Simulation summary

Calculations on an unsupported (0001)-oriented slab of 4 cation layers from the P-3m1 hexagonal polymorph of La2O3 (1 O removed per face with 2 F added for each, per 53 Å² cell, 2×2 periodicity, orientation indexed to a = 3.9 Å, b = 3.9 Å, c = 6.1 Å) with r2SCAN+rVV10 (remark: not checked against measurements; it may have no barrier to the lower form; only metastable) yield an average bond length of 3-fold coordinated F at the surface with the lower vacuum level of 2.56 Å, a mean Bader charge on F atoms coordinated by 3 cations on the lower-vacuum-level face of -0.83 e, an average bond length of 3-fold coordinated O at the surface with the lower vacuum level of 2.29 Å, a mean Bader charge on O atoms coordinated by 3 cations on the lower-vacuum-level face of -1.33 e, an average bond length of 4-fold coordinated O at the surface with the lower vacuum level of 2.40 Å and a mean Bader charge on O atoms coordinated by 4 cations on the lower-vacuum-level face of -1.36 e.

Calculations on vanadium on the W site in W2N (space group I41/amd, no. 141) with PBEsol on r2SCAN geometries (remark: not checked against measurements; the host's order may not be its lowest) yield a solution energy of V relative to bulk V and bulk W of -1.47 eV.

Calculations on As_Te in ZnTe (charge state -1, free-carrier scattering neglected, defect concentration 1 × 10²⁰ cm⁻³, T = 300 K, RTA) with r2SCAN + T-matrix and Boltzmann transport (remark: this method missed its lab check on dopants that give free carriers; the defect's scattering is probably a little low) yield a cut-off frequency below which phonon modes account for 50% of the lattice heat conduction of 0.96 THz and a MFP below which phonons contribute 50% of the lattice thermal conductivity of 420 nm.

Calculations on one Cs atom on free-standing monolayer h-BN with a four-atom hole (one N and its three neighbours) whose 6 rim atoms each carry one H (where it lands, in a periodic sheet of 74 atoms) with HSE06+rVV10 on r2SCAN+rVV10 geometries yield an E_HOMO − E_vac (atom side) of -2.37 eV and an energy of the lowest unoccupied state referenced to the atom-side vacuum level of -1.76 eV.

Calculations on a Si dangling bond (backed by two Si and one O) near the interface of SiO2 on Si(001) (1.2 Å into the Si from interface 1, total charge 0, reaction: Si• + NH3 → Si-NH2 + H) with HISS + transition-state theory with a kT/h prefactor (remark: one path at one site in one model; the bonds that change differ from those named; the released atom ends up bonded, not free; only one step of a longer route, starting from an intermediate; the products have a lower arrangement; not checked against measurements) yield a log10 of the reverse-reaction rate per second with zero-point vibrational energy correction, 125 °C of 7.1 and a log10 of the reverse-reaction rate per second with zero-point vibrational energy correction, 400 °C of 9.7.

With ωB97M-V//r2SCAN+rVV10, we obtain for the reaction AsH3(g) → AsH2* + H* (dissociative adsorption; AsH2 goes to the Ga atom and H to the Sb atom) at two bonded surface atoms (bare Ga and bare Sb) on adsorbate-free GaAs(110) (surface cell area 1.35 nm²) (remark: r2SCAN+rVV10 missed its lab check on barriers) an activation barrier from the adsorbed state of 1.44 eV, an apparent activation energy (TS relative to the separated reactants) of 0.76 eV and a barrier for the reverse reaction of 0.83 eV.

With r2SCAN+rVV10//rev-vdW-DF2, we obtain for the reaction Rh(EtCp)(chd)* → Rh(cyclo[C(CHCH3)CHCHCHCH])(chd)* + H* on Rh(211) precovered with 7.9 NH per nm² (1.78 nm² cell, chd: 1,3-cyclohexadiene) (remark: the same calculation in rev-vdW-DF2 missed its lab check on clean surfaces' barriers; the slab's lower magnetic state isn't used; it binds differently on the clean surface) a ΔEa,app (covered − clean), with gas-phase reference states of 3.72 eV.

Calculations on the (H_i–N_O) defect complex in rhombohedral perovskite AlLaO3 (most favourable atomic arrangement for each defect charge) with HSE06 (remark: rough, as the host's stress is far from linear; the pair may not be bound; not checked against measurements) yield a lowest eigenvalue of the elastic dipole tensor in charge state -2, with the Fermi level at the VBM (positive for lattice expansion) of 2.2 eV, an elastic dipole tensor, middle principal component, q = -2, EF at VBM, positive if the defect expands the lattice of 14.5 eV and a maximum principal elastic dipole, charge -2, EF − E_VBM = 0 (positive for expansion) of 20.5 eV.

With non-spin-polarized r2SCAN+rVV10//rev-vdW-DF2, we obtain for the reaction Al(acac)Cl* → Al(acac)* + Cl* on RuAl(110) (acac: acetylacetonate) (remark: the same calculation in rev-vdW-DF2 missed its lab check; these minima needn't be the lowest) a forward barrier height from the neighbouring reactant-side minimum to the transition state of 0.225 eV and a reverse activation barrier from the local minimum immediately after the transition state of 0.110 eV.

Calculations on C on Al's site next to C on Al's site in alpha-Al2O3 (space group R-3c) (charge +3, spin 1/2, about C1 symmetry, nucleus: O with 3 Al at 1.80 to 1.84 Å, 2.63 Å from the atom with the most spin) with DD-PBE0 on HSE06 geometries yield an isotropic hyperfine parameter a for ¹⁷O of -6.48 MHz, a ¹⁷O anisotropic hfi parameter (A∥ − a)/2 of -4.29 MHz, an electric quadrupole interaction constant eQV_zz/h of O-17 of 3.82 MHz and a N↑ − N↓ in the atom's Voronoi cell of 0.022 electrons.

Calculations on a Si vacancy near the Si2N2O/Si(001) interface (3.5 Å on the Si side of interface 1, site bonded to 4 Si atoms) with HSE06 (remark: one site in one model) yield a net spin magnetic moment in charge state -2 of 2 μ_B, a shortest Si···Si separation across the vacancy, charge state -2 of 3.44 Å and a max. Hirshfeld spin per atom (Si, q = -2) of 0.47 μ_B.

Calculations on the etch step (*Ge)2(*GeH)Ge(SH) + HF(g) + H2O(g) → (*Ge)(*GeH)GeF(SH) + *GeH + H2O(g) (HF breaking the Ge-Ge back bond, with H2O as the proton's relay) on Ge(100)-(2×1), with one SH and one H on each dimer, and every SH on the same side of the row (at a site where one Ge atom starts bonded to S at 2.26, Ge at 2.45, Ge at 2.46, Ge at 2.50 Å, 1.28 nm² cell) with r2SCAN+rVV10 (remark: this method missed its lab check on barriers) yield an intrinsic activation energy (relative to the adsorbed reactant) of 1.89 eV, an energy of the transition state relative to the isolated reactants of 0.79 eV and an Ea,rev (from the adsorbed products) of 0.92 eV.